{"formula": "rock-salt HfC", "sg": "Fm-3m", "case": "+1% biaxial strain in the (110) plane", "xc": "optB88-vdW", "theoretical E_gap [eV]": 0.00}
{"formula": "ScInN2", "sg": "P4/mmm", "xc": "r2SCAN", "theoretical Eg^dir [eV]": 1.355}